Crystal	Space group	System	Functional	Remark	Result
SrMgZn2F8	Cmmm	(100) surface, 10.1 Å film	HSE06	-	VBM depth below vacuum 9.8 eV
WMnO4	Cmcm	neutral missing W atom, cell size N_atoms = 36	WC	not the ground state	net spin magnetisation per cell 26 μB; maximum spin magnetic moment on a single atom 4.336 μB